Simulation summary

We ran HSE06 on the S_C-C_i associate in 4H-SiC (at the h site of C, total magnetic moment 1 μ_B for q = +1 and 0 μ_B for q = 0, metastable configuration for q = +1) (remark: it has rearranged away from the named sites; such values missed their lab check) and found that its lattice relaxation energy in charge state +1, starting from the relaxed structure of charge state 0 is 0.41 eV, its S_HR in charge state +1, from the geometry of charge state 0 is 7.6, its effective phonon energy ħΩ in charge state +1, along the +1/0 configuration coordinate is 46 meV, its lattice relaxation energy in charge state 0, starting from the relaxed structure of charge state +1 is 0.45 eV, its S_HR in charge state 0, from the geometry of charge state +1 is 8.0 and its effective phonon energy ħΩ in charge state 0, along the +1/0 configuration coordinate is 49 meV.

We ran HISS on the N_O-V_O associate in monoclinic HfO2 in P2_1/c, #14 (on O bonded to 4 Hf at 2.20 Å on average and O bonded to 3 Hf at 2.08 Å on average, magnetization 1 μB per cell at charge +2 and 0 μB per cell at charge +1, not the lowest-energy form at charge +2) (remark: one charge is never the lowest (negative U); such values missed their lab check) and found that its lattice relaxation energy in charge state +2, starting from the relaxed structure of charge state +1 is 1.29 eV, its S_HR in charge state +2, from the geometry of charge state +1 is 45, its effective phonon energy ħΩ in charge state +2, along the +2/+1 configuration coordinate is 24 meV, its lattice relaxation energy in charge state +1, starting from the relaxed structure of charge state +2 is 1.41 eV, its S_HR in charge state +1, from the geometry of charge state +2 is 45 and its effective phonon energy ħΩ in charge state +1, along the +2/+1 configuration coordinate is 27 meV.

We ran DD-r2SCAN on an Al_Ti center in rutile (TiO2) (net spin moment: 2 μB for charge +1, 1 μB for charge 0) (remark: depends on the cell's size; from an extrapolated curve; such values missed their lab check) and found that its lattice relaxation energy in charge state +1, starting from the relaxed structure of charge state 0 is 1.16 eV and its S_HR in charge state +1, from the geometry of charge state 0 is 35.

We ran DD-r2SCAN on a Mg_B center in h-BN in P6_3/mmc, #194 (net spin moment: 2 μB for charge +1, 1 μB for charge 0) (remark: it has rearranged away from the named sites; such values missed their lab check) and found that its lattice relaxation energy in charge state +1, starting from the relaxed structure of charge state 0 is 0.61 eV, its S_HR in charge state +1, from the geometry of charge state 0 is 11, its effective phonon energy ħΩ in charge state +1, along the +1/0 configuration coordinate is 47 meV, its lattice relaxation energy in charge state 0, starting from the relaxed structure of charge state +1 is 0.69 eV, its S_HR in charge state 0, from the geometry of charge state +1 is 11 and its effective phonon energy ħΩ in charge state 0, along the +1/0 configuration coordinate is 54 meV.

When the V_O-V_Zr associate in HfZrO4 in Pc, #7 (O position, neighbour shell 2 Hf + 1 Zr averaging 2.11 Å, spin moment 0 μB at q = +2, 1 μB at q = +1, metastable at q = +2) is calculated with r2SCAN (remark: a lower electronic state was found; one charge would lose its carrier to a band; such values missed their lab check), the lattice relaxation energy in charge state +1, starting from the relaxed structure of charge state +2 is 1.83 eV.

When the N_O-V_Ga associate in monoclinic Ga2O3 (4 O around the Ga site (mean 1.84 Å) and 3 Ga around the O site (mean 1.91 Å), M = 1 μ_B for charge +3, 0 μ_B for charge +2, charge +2 in its metastable form) is calculated with HISS (remark: one charge is never the lowest (negative U); the same atoms are lower as another defect; it has rearranged away from the named sites; such values missed their lab check), the lattice relaxation energy in charge state +3, starting from the relaxed structure of charge state +2 is 2.03 eV, the S_HR in charge state +3, from the geometry of charge state +2 is 47, the effective phonon energy ħΩ in charge state +3, along the +3/+2 configuration coordinate is 40 meV, the lattice relaxation energy in charge state +2, starting from the relaxed structure of charge state +3 is 2.18 eV, the S_HR in charge state +2, from the geometry of charge state +3 is 42 and the effective phonon energy ħΩ in charge state +2, along the +3/+2 configuration coordinate is 49 meV.

We ran DD-r2SCAN on Bi on Al's site in α-Al2O3 in R-3c (net spin 1 μB at charge +1 and 0 μB at charge 0) (remark: such values missed their lab check) and found that its lattice relaxation energy in charge state +1, starting from the relaxed structure of charge state 0 is 1.23 eV, its S_HR in charge state +1, from the geometry of charge state 0 is 25, its effective phonon energy ħΩ in charge state +1, along the +1/0 configuration coordinate is 39 meV, its lattice relaxation energy in charge state 0, starting from the relaxed structure of charge state +1 is 1.34 eV, its S_HR in charge state 0, from the geometry of charge state +1 is 27 and its effective phonon energy ħΩ in charge state 0, along the +1/0 configuration coordinate is 40 meV.

We ran r2SCAN on the Fe_Ga-In_Ga associate in wurtzite GaN in P6_3mc, #186 (total magnetic moment 5 μB for q = 0 and 4 μB for q = -1, metastable configuration at q = -1) (remark: one charge would lose its carrier to a band; such values missed their lab check) and found that its lattice relaxation energy in charge state 0, starting from the relaxed structure of charge state -1 is 0.46 eV, its S_HR in charge state 0, from the geometry of charge state -1 is 7.3, its effective phonon energy ħΩ in charge state 0, along the 0/-1 configuration coordinate is 56 meV, its lattice relaxation energy in charge state -1, starting from the relaxed structure of charge state 0 is 0.43 eV, its S_HR in charge state -1, from the geometry of charge state 0 is 7.0 and its effective phonon energy ħΩ in charge state -1, along the 0/-1 configuration coordinate is 53 meV.

We ran DD-r2SCAN on an Ag_Si center in alpha-quartz SiO2 (net spin moment: 2 μB for charge +1, 1 μB for charge 0) (remark: the same atoms are lower as another defect; such values missed their lab check) and found that its lattice relaxation energy in charge state +1, starting from the relaxed structure of charge state 0 is 1.14 eV, its S_HR in charge state +1, from the geometry of charge state 0 is 38, its effective phonon energy ħΩ in charge state +1, along the +1/0 configuration coordinate is 23 meV, its lattice relaxation energy in charge state 0, starting from the relaxed structure of charge state +1 is 1.39 eV, its S_HR in charge state 0, from the geometry of charge state +1 is 44 and its effective phonon energy ħΩ in charge state 0, along the +1/0 configuration coordinate is 25 meV.

We ran r2SCAN with HSE06 band edges on a Sr_Ga center in Ga7AlAs8 in F-43m, #216 (ordered alloy, 24g site, 4 As neighbours at a mean 2.46 Å) (remark: unreliable, as a larger cell changes the relaxation energy greatly; this method missed its lab check on levels) and found that its Franck–Condon relaxation energy on electron trapping by the 0 charge state is 0.30 eV and its average phonon energy for electron capture in charge state 0 is 16 meV.

We ran r2SCAN on Bi on Zr's site in monoclinic ZrO2 in P21/c (net spin 0 μB at charge +1 and 1 μB at charge 0) (remark: one charge is never the lowest (negative U); such values missed their lab check) and found that its lattice relaxation energy in charge state +1, starting from the relaxed structure of charge state 0 is 0.89 eV, its S_HR in charge state +1, from the geometry of charge state 0 is 15, its effective phonon energy ħΩ in charge state +1, along the +1/0 configuration coordinate is 54 meV, its lattice relaxation energy in charge state 0, starting from the relaxed structure of charge state +1 is 0.99 eV, its S_HR in charge state 0, from the geometry of charge state +1 is 17 and its effective phonon energy ħΩ in charge state 0, along the +1/0 configuration coordinate is 52 meV.

We ran HSE06 on the B_Si-C_Si associate in beta-Si3N4 (total magnetic moment 2 μB for q = +1 and 1 μB for q = 0, metastable configuration at q = +1) (remark: from an extrapolated curve; such values missed their lab check) and found that its lattice relaxation energy in charge state +1, starting from the relaxed structure of charge state 0 is 0.75 eV and its S_HR in charge state +1, from the geometry of charge state 0 is 11.

We ran HISS on a Ga_P center in zincblende GaP (net spin moment: 1 μB for charge -1, 0 μB for charge -2) (remark: such values missed their lab check) and found that its lattice relaxation energy in charge state -1, starting from the relaxed structure of charge state -2 is 0.30 eV, its S_HR in charge state -1, from the geometry of charge state -2 is 13, its effective phonon energy ħΩ in charge state -1, along the -1/-2 configuration coordinate is 22 meV, its lattice relaxation energy in charge state -2, starting from the relaxed structure of charge state -1 is 0.35 eV, its S_HR in charge state -2, from the geometry of charge state -1 is 13 and its effective phonon energy ħΩ in charge state -2, along the -1/-2 configuration coordinate is 26 meV.

When Co on Al's site in wurtzite AlN in P63mc (net spin 3 μB at charge -1 and 2 μB at charge -2) is calculated with HISS (remark: such values missed their lab check), the lattice relaxation energy in charge state -1, starting from the relaxed structure of charge state -2 is 0.73 eV, the S_HR in charge state -1, from the geometry of charge state -2 is 9.2, the effective phonon energy ħΩ in charge state -1, along the -1/-2 configuration coordinate is 72 meV, the lattice relaxation energy in charge state -2, starting from the relaxed structure of charge state -1 is 0.68 eV, the S_HR in charge state -2, from the geometry of charge state -1 is 9.1 and the effective phonon energy ħΩ in charge state -2, along the -1/-2 configuration coordinate is 65 meV.

We ran HISS on the Al_Si-Ga_Si associate in diamond cubic Si (net spin moment: 1 μB for charge -1, 0 μB for charge -2) (remark: the pair isn't bound at some charges; such values missed their lab check) and found that its lattice relaxation energy in charge state -1, starting from the relaxed structure of charge state -2 is 0.23 eV, its S_HR in charge state -1, from the geometry of charge state -2 is 9.1, its effective phonon energy ħΩ in charge state -1, along the -1/-2 configuration coordinate is 25 meV, its lattice relaxation energy in charge state -2, starting from the relaxed structure of charge state -1 is 0.25 eV, its S_HR in charge state -2, from the geometry of charge state -1 is 8.3 and its effective phonon energy ħΩ in charge state -2, along the -1/-2 configuration coordinate is 30 meV.

We ran r2SCAN+rVV10 with HSE06 band edges on a N_i center in zincblende InP in F-43m, #216 (remark: a lower state may be missing) and found that its Franck–Condon relaxation energy on electron trapping by the +1 charge state is 0.33 eV, its lower bound on the electron–phonon coupling strength (Huang–Rhys S) for electron capture at defect charge +1 is 11.3 and its classical activation energy for non-radiative electron capture by a centre of charge +1 is 0.26 eV.